HSE06 predicts that Pd₂PtTe₄Se₂ in Cm, No. 8 (remark: doubtful: the average over energy may be far from the value at the Fermi level itself, and can even change the other way) has an electronic DOS in a window of about ±0.4 eV centered on the Fermi energy of 0.271 states/eV per atom.